Simulation summary

At the r²SCAN+rVV10 level, Pnma NiSi(010) ∥ bilayer graphene coincidence interface with Al on an Ni site (area per solute 1.13 nm², commensurate at 4:21 surface cells, twist angle of 12.6°, in-plane strains of 2.4% and 1% in the graphene) (remark: not checked against measurements; an idealized interface, with no sites tried inside the graphene) shows a free-surface segregation energy from a substitutional site in bulk NiSi (negative if bound) (solute on the NiSi fracture surface) of -2.20 eV.